DFT results

Task: estimate the DFT-r2SCAN result for interstitial Pt (Pt_i) in α-quartz silica (net spin 0 μB at charge 0 and 1 μB at charge -1) (remark: one charge is never the lowest (negative U); from an extrapolated curve; such values missed their lab check).
Answer: reorganization energy in charge state -1, from the optimized geometry of charge state 0 2.12 eV